{"compound": "wurtzite GaN", "space_group": "P63mc", "system": "interstitial Au, charge 0, spin 1/2, about C1 symmetry, nucleus: Ga with 4 N at 1.93 to 1.96 Å, 3.46 Å from the atom with the most spin", "method": "PBEsol on HSE06 geometries", "remark": "the isotropic part lacks core polarization", "isotropic ⁶⁹Ga hyperfine coupling a [MHz]": 119, "axial ⁶⁹Ga hyperfine coupling b (A∥ = a + 2b) [MHz]": 4.36}